Calculations on Ga1 S2 Se4 Y3 (space group P1) with DFT-PBEsol yield an energy relative to the composition-weighted average of Y3GaS6 and Y3GaSe6 in their Cmc21 forms of 4.982 meV per atom.